Simulation summary

When bismuth oxyfluoride (BiOF) in R-3m, #166 (external pressure of 6 GPa) is calculated with HSE06 hybrid DFT, the lattice constant a is 3.921 Å, the c is 19.78 Å, the ρ_calc is 9.233 g/cm^3, the average nearest-neighbor distance ⟨dNN⟩ is 2.304 Å, the smallest first-neighbour distance of oxygen is 2.221 Å and the maximum distance from O to its first-shell neighbors is 2.362 Å. When BiOF (E0_1 type, P4/nmm) at ambient pressure is measured, the density is 9.1 g/cm³. We ran HSE06 hybrid DFT on ScCo2Sn in Pm-3m (remark: doubtful: it includes the strain energy of another functional's geometry) and found that its formation enthalpy is -0.30 eV per atom. We ran rev-vdW-DF2 on F5 O2 Pd1 in P1, #1 (+2.4% uniaxial deformation along [001]) and found that its density of states within about 0.2 eV of the Fermi energy is 0.752 states/eV per atom, its elastic strain energy is 0.530 meV per atom and its uniaxial stress (tension positive) is 0.510 GPa. When Bi2 Ge3 O9 in P63/m, #176 (-2.4% biaxial strain parallel to (11-20)) is calculated with HSE06+D3(BJ), the calculated lowest direct bandgap is 4.449 eV. We ran HSE06 hybrid DFT on La3 Se7 Ta1 in Cmcm, #63 and found that its calculated VBM–CBM gap is 1.39 eV. We ran r2SCAN meta-GGA on Sc1 Sn4 Ta2 in I4/mmm, #139 and found that its formation enthalpy is 0.10 eV per atom. When Ru1 V6 W1 in P4/mmm, #123 is calculated with HSE06 hybrid DFT (remark: doubtful: it includes the strain energy of another functional's geometry), the formation enthalpy is -0.25 eV per atom. When Ag8 Sn3 in C2/m, #12 is calculated with r2SCAN meta-GGA, the formation enthalpy is 0.05 eV per atom.